DFT results

Hf2Sn2S3Se5 (Cm), sheet, 1 layer | r2SCAN+D3(BJ) | average nearest-neighbor distance: 2.606 angstrom | vertical distance between the top and bottom atoms: 3.394 angstrom | length of lattice vector a: 3.742 angstrom | unit cell dimension b: 12.95 angstrom
beta-NaS (P63/mmc), (11-20) surface, 6.7 Å film | r2SCAN | average nearest-neighbor distance: 2.437 angstrom | film thickness (nucleus to nucleus): 4.438 angstrom | shortest interatomic contact: 2.144 angstrom
In(110) (Im-3m), 10.8 Å film | PBE | average nearest-neighbor distance: 3.231 angstrom | film thickness (nucleus to nucleus): 7.886 angstrom | shortest interatomic contact: 3.196 angstrom
GeSc2Te4(100) (I-4m2), 5.9 Å film | PBE | average nearest-neighbor distance: 2.783 angstrom | film thickness (nucleus to nucleus): 3.756 angstrom | shortest interatomic contact: 2.752 angstrom
HfTa4C5 (C2/m), (100) surface, 18.2 Å film | PBEsol | average nearest-neighbor distance: 2.156 angstrom | film thickness (nucleus to nucleus): 17.08 angstrom | shortest interatomic contact: 2.005 angstrom
TiN (P-6m2), (11-20) surface, 7.2 Å film | PBEsol | average nearest-neighbor distance: 2.014 angstrom | film thickness (nucleus to nucleus): 5.483 angstrom | shortest interatomic contact: 1.915 angstrom
Cd2SSe(11-20) (R3m), 4.2 Å film | PBEsol | average nearest-neighbor distance: 2.476 angstrom | film thickness (nucleus to nucleus): 2.705 angstrom | shortest interatomic contact: 2.442 angstrom
VSn2 (Fddd), (010) surface, 7.1 Å film | PBE | average nearest-neighbor distance: 2.690 angstrom | film thickness (nucleus to nucleus): 6.098 angstrom | shortest interatomic contact: 2.563 angstrom
La2HgPbSi2(010) (Imm2), 4.6 Å film | PBEsol | average nearest-neighbor distance: 2.758 angstrom | film thickness (nucleus to nucleus): 2.935 angstrom | shortest interatomic contact: 2.571 angstrom
TlBiTe2 (R-3m), (10-10) surface, 4.0 Å film | PBE | average nearest-neighbor distance: 3.074 angstrom | film thickness (nucleus to nucleus): 4.193 angstrom | shortest interatomic contact: 2.847 angstrom
VMoN2(11-20) (P-6m2), 6.9 Å film | PBEsol | average nearest-neighbor distance: 2.007 angstrom | film thickness (nucleus to nucleus): 5.545 angstrom | shortest interatomic contact: 1.898 angstrom
ZrTi2N3(010) (Immm), 6.6 Å film | PBE | average nearest-neighbor distance: 2.108 angstrom | film thickness (nucleus to nucleus): 4.537 angstrom | shortest interatomic contact: 2.026 angstrom
MoSi2-type Cr2Al(110), 8.4 Å film | PBE (remark: doubtful) | average nearest-neighbor distance: 2.356 angstrom | film thickness (nucleus to nucleus): 6.699 angstrom | shortest interatomic contact: 2.224 angstrom
RuWO5(010) (Amm2), 9.8 Å film | PBEsol | average nearest-neighbor distance: 1.866 angstrom | film thickness (nucleus to nucleus): 8.745 angstrom | shortest interatomic contact: 1.791 angstrom
wurtzite ZnTe (P63mc), (11-20) surface, 8.5 Å film | PBEsol | average nearest-neighbor distance: 2.582 angstrom | film thickness (nucleus to nucleus): 6.827 angstrom | shortest interatomic contact: 2.563 angstrom
Co3ZnSi5(11-20) (P3m1), 7.6 Å film | PBE | average nearest-neighbor distance: 2.293 angstrom | film thickness (nucleus to nucleus): 6.391 angstrom | shortest interatomic contact: 2.239 angstrom
Hg2P3Cl(001) (C2/c), 11.2 Å film | PBEsol | average nearest-neighbor distance: 2.399 angstrom | film thickness (nucleus to nucleus): 10.36 angstrom | shortest interatomic contact: 2.135 angstrom
TaNbAsP(11-20) (P3m1), 8.4 Å film | PBE | average nearest-neighbor distance: 2.517 angstrom | film thickness (nucleus to nucleus): 7.216 angstrom | shortest interatomic contact: 2.447 angstrom
MgZn2O3(010) (Imm2), 19.6 Å film | PBE | average nearest-neighbor distance: 1.967 angstrom | film thickness (nucleus to nucleus): 17.85 angstrom | shortest interatomic contact: 1.870 angstrom
NiSi2P3(010) (Imm2), 11.1 Å film | PBEsol | average nearest-neighbor distance: 2.240 angstrom | film thickness (nucleus to nucleus): 10.08 angstrom | shortest interatomic contact: 2.221 angstrom
WMo(010) (Cmme), 4.4 Å film | PBEsol | average nearest-neighbor distance: 2.563 angstrom | film thickness (nucleus to nucleus): 2.077 angstrom | shortest interatomic contact: 2.522 angstrom
Ni6Ge2P(10-10) (P-62m), 5.3 Å film | PBEsol | average nearest-neighbor distance: 2.262 angstrom | film thickness (nucleus to nucleus): 3.697 angstrom | shortest interatomic contact: 2.186 angstrom
GaAlNAs (P3m1), (11-20) surface, 7.1 Å film | PBEsol | average nearest-neighbor distance: 2.003 angstrom | film thickness (nucleus to nucleus): 6.647 angstrom | shortest interatomic contact: 1.811 angstrom
TaNbC2 (P4/mmm), (110) surface, 8.9 Å film | LDA | average nearest-neighbor distance: 2.112 angstrom | film thickness (nucleus to nucleus): 6.696 angstrom | shortest interatomic contact: 2.024 angstrom
GaNbO4 (Cmmm), (010) surface, 10.0 Å film | PBEsol | average nearest-neighbor distance: 1.948 angstrom | film thickness (nucleus to nucleus): 9.157 angstrom | shortest interatomic contact: 1.907 angstrom
CoNi(10-10) (R-3m), 4.9 Å film | PBEsol | average nearest-neighbor distance: 2.373 angstrom | film thickness (nucleus to nucleus): 4.062 angstrom | shortest interatomic contact: 2.348 angstrom
B32 NaTl(001), 9.6 Å film | PBE | average nearest-neighbor distance: 3.329 angstrom | film thickness (nucleus to nucleus): 8.183 angstrom | shortest interatomic contact: 3.281 angstrom
B1 CdO(001), 14.1 Å film | r2SCAN | average nearest-neighbor distance: 2.347 angstrom | film thickness (nucleus to nucleus): 11.77 angstrom | shortest interatomic contact: 2.337 angstrom
InTe (R3m), sheet, 2 layers | PBE+D3(BJ) | average nearest-neighbor distance: 2.825 angstrom | vertical distance between the top and bottom atoms: 14.31 angstrom | average layer-to-layer distance: 8.711 angstrom
Mg2CdZnO4(110) (P4mm), 11.0 Å film | PBEsol | average nearest-neighbor distance: 2.096 angstrom | film thickness (nucleus to nucleus): 9.319 angstrom | shortest interatomic contact: 2.005 angstrom
Ni2GaAs(100) (Pmn21), 5.1 Å film | PBEsol | average nearest-neighbor distance: 2.311 angstrom | film thickness (nucleus to nucleus): 3.565 angstrom | shortest interatomic contact: 2.294 angstrom
CoCuAl (F-43m), (110) surface, 5.8 Å film | PBEsol | average nearest-neighbor distance: 2.328 angstrom | film thickness (nucleus to nucleus): 4.556 angstrom | shortest interatomic contact: 2.237 angstrom